First-principles data

r2SCAN+SOC gives the (11-20) surface of Au2GeSb (R-3m) (4.0 Å film) a work function of 4.43 eV.
PBEsol gives Zn incorporated on the Al sublattice (site 2 of 3) in orthorhombic Al4 Cu1 Ir3 La2 (No. 21) (1 out of 12) a substitution energy of 0.87 eV.
r2SCAN+SOC predicts that the (1 0 0) face of monoclinic Bi1 Nb1 Zr3 (No. 12) (10.9 Å thick film) (remark: doubtful: it includes the strain energy of another functional's geometry) has a surface energy of 1.65 J/m².
r2SCAN+rVV10 gives the (110) surface of Sc2RuNi (Fm-3m) (8.9 Å film) a surface energy of 2.10 J/m².
HSE06 predicts that orthorhombic Cd2 Se1 Te1 (No. 26) has a calculated band gap of 1.39 eV.
DD-RSH-CAM gives Si substituting for Bi in LaBiAl2O6 (Imm2) (1 in 4) (remark: doubtful: the result may have an error that comes from the set-up or the analysis) a largest spin moment on one atom of 0.190 μB.
r2SCAN+rVV10 predicts that Bi incorporated on the Al sublattice in zincblende aluminum antimonide (1 out of 27) (remark: doubtful) has a substitution energy of 1.75 eV.
PBEsol predicts that Na incorporated on the Fe sublattice in cubic Co2 Fe1 Ga1 (No. 225) (1 out of 8) (remark: doubtful: the average over energy may be far from the value at the Fermi level itself, and can even change the other way) has a density of states within about 0.4 eV of the Fermi level of 0.525 states/eV per atom and a spin polarisation near the Fermi level of 0.48 %.
r2SCAN gives La2AsTe (Pmmn) a lattice constant a of 4.439 Å, a lattice constant b of 6.349 Å, a lattice constant c of 9.084 Å, a density of 6.231 g/cm³, a mean distance to the nearest neighbour of 3.068 Å and a mean distance from As to its 6 nearest neighbours of 3.082 Å.
r2SCAN gives the (0 0 1) face of orthorhombic Au2 La1 Ni1 (No. 63) (7.5 Å thick film) a density of states within about 0.2 eV of the Fermi level of 0.624 states/eV per atom.
rev-vdW-DF2 gives a sheet of monoclinic Al1 B3 N2 P2 (No. 8) (thickness of 2 layers) a cleavage energy of 0.38 J/m².
optB88-vdW predicts that the (10-11) face of rhombohedral In4 Ir1 Rh2 (No. 166) (7.7 Å thick film) has a density of states within about 0.2 eV of the Fermi level of 0.649 states/eV per atom.
HSE06+D3(BJ) predicts that a sheet of monoclinic Nb1 S6 Sn1 W1 (No. 8) (thickness of 2 layers) has a calculated band gap of 0.00 eV.
HSE06 gives the (1 1 0) face of tetragonal Co1 Mn3 (No. 123) (3.9 Å thick film) a net moment of 3.52 μB per atom.
HISS gives tetragonal Al5 Cu1 Rh4 (No. 123) a calculated band gap of 0.00 eV.
HSE06 gives the (1 0 0) face of orthorhombic Ag1 Cu9 (No. 65) (5.5 Å thick film) (remark: doubtful: the k-mesh, or the interpolation on it, may be too coarse) a work function of 4.32 eV.
HSE06 predicts that tetragonal Hf1 Pd1 Zn4 (No. 123) has a density of states within about 0.4 eV of the Fermi level of 0.381 states/eV per atom.
r2SCAN gives the (10-10) face of trigonal In6 Mg1 Ni1 Sr2 (No. 164) (6.0 Å thick film) a mean distance to the nearest neighbour of 2.808 Å, a distance between the film's outermost nuclei of 4.685 Å and a shortest distance between two atoms of 2.568 Å.
r2SCAN+D3(BJ) gives a sheet of monoclinic Ga4 S1 Se3 (No. 12) (thickness of 3 layers) (remark: doubtful) an electron affinity of 3.70 eV.
r2SCAN gives Cd incorporated on the Ti sublattice in rhombohedral Al1 C1 Ti3 (No. 166) (1 out of 21) a substitution energy of 2.80 eV.
r2SCAN+D3(BJ)+SOC gives a neutral Hf-on-Sc antisite defect (next to 12 Al and 4 Sc) in monoclinic Al8 Hf1 Sc3 (No. 8) (36-atom supercell, referenced to the pure elements) (remark: doubtful: it includes the strain energy of another functional's geometry) a defect formation energy of 0.16 eV.
PBEsol gives a neutral Zn vacancy defect in cubic Fe4 Ta1 Zn1 (No. 216) (simulation box of 24 atoms) a density of states within about 0.4 eV of the Fermi level of 0.793 states/eV per atom, a spin polarisation near the Fermi level of -2.71 %, a net spin moment of the cell of 21.68 μB and a largest spin moment on one atom of 1.582 μB.
HSE12s gives the (100) surface of Zn4O3S (I-42m) (7.2 Å film) a calculated smallest direct gap of 1.166 eV.
PBEsol gives Si substituting for In in InNbO4 (Pnc2) (1 in 4) a calculated widest gap near the Fermi level of 2.912 eV and a calculated gap between filled and empty levels of 0.000 eV.